Computed values

Calculations on Ge substituting for Cr in CrIr3 in Pm-3m (1 in 8) with r2SCAN yield a substitution energy of 1.1 eV.

Calculations on a nitrogen dopant on a carbon site (next to 4 Si) in Ta2TiSi2C5 in P3m1, No. 156 (1 in 15) with r2SCAN yield a substitution energy of -0.9 eV.

Calculations on a tellurium dopant on an arsenic site (next to 3 Al and 1 In) in ordered In0.5Al0.5As0.25Sb0.75 in Cm, No. 8 (1 in 6) with r2SCAN (remark: doubtful) yield a substitution energy of 0.4 eV.

With HSE06, we obtain for Se substituting for Al in MgAl2O4 in Cmcm (1 in 12) a substitution energy of 10.2 eV.

With LDA, we obtain for a tin dopant on a magnesium site (4-fold site) in Mg2SiO4 (dimagnesium silicate) in Cmc21, No. 36 (1 in 20) (remark: doubtful: it includes the strain energy of another functional's geometry) a substitution energy of 6.1 eV.

Calculations on an aluminum dopant on an indium site (site 1 of 3) in In3NAsSb in Imm2, No. 44 (1 in 15) with PET-OMat-S (machine-learned potential) yield a substitution energy of -1.0 eV.

With r2SCAN, we obtain for a tin dopant on an aluminum site in MnAl2Si in P63/mmc, No. 194 (1 in 16) a substitution energy of 1.3 eV.

Calculations on an indium dopant on a germanium site (9-fold site) in ScNi6Ge4 in P-6m2, No. 187 (1 in 12) with PET-MAD-S 1.6 (machine-learned potential) yield a substitution energy of 1.5 eV.

With PBEsol, we obtain for Br substituting for Se in Cu2SiSe4 in I-42m (1 in 20) a substitution energy of -0.4 eV.

Calculations on a sodium dopant on a calcium site (8-fold site) in Ca3Ir2Si4 in C2/m, No. 12 (1 in 9) with PBEsol yield a substitution energy of 1.4 eV.

With HSE06, we obtain for an arsenic dopant on a phosphorus site (next to 3 Ti and 3 V) in TiV3C2P2 in P3m1, No. 156 (1 in 8) a substitution energy of 0.7 eV.

Calculations on an oxygen dopant on a fluorine site in K3H2F in I4/mmm, No. 139 (1 in 9) with r2SCAN+D3(BJ) yield a substitution energy of 4.1 eV.

Calculations on a silicon dopant on a carbon site (site 2 of 3) in Ta4TiC5 in R-3m, No. 166 (1 in 20) with r2SCAN yield a substitution energy of 4.1 eV.

With HSE06, we obtain for Cd substituting for Ag in Pd5Au2Ag in Pbam (1 in 4) a substitution energy of -1.2 eV.

With PET-MAD-S 1.6 (machine-learned potential), we obtain for an arsenic dopant on a tellurium site (site 2 of 2) in ordered CdSe0.2Te0.8 in I-4m2, No. 119 (1 in 12) a substitution energy of 1.2 eV.

With r2SCAN, we obtain for a silver dopant on a nickel site in ZrIr2Ni in P4/mmm, No. 123 (1 in 8) a substitution energy of 1.1 eV.